First-principles data

With r2SCAN meta-GGA, we obtain for CrRuP [P6̄2m] an atomic volume of 13 Å^3/atom.
With r2SCAN meta-GGA, we obtain for SrMg₂Cu₂Sn₂ [R3̄m] an atomic volume of 22 Å^3/atom.
With r2SCAN meta-GGA, we obtain for NaAgPdCl₆ [P4₂nm] an atomic volume of 24 Å^3/atom.
With r2SCAN meta-GGA, we obtain for V₁₂GaSi₃ [Pmmm] an atomic volume of 13 Å^3/atom.